First-principles data

Compound & Space group & Theory & Remark & Density of states N(E) averaged over approximately E$_F$ ± 0.2 eV [states/eV per atom] \\
\hline
AuSn$_2$Sb$_2$ & C222, #21 & r2SCAN+D3(BJ) & doubtful: the cells may differ in a second way, such as a distortion that only some of them made, so their differences needn't come from the stated change & 0.433 \\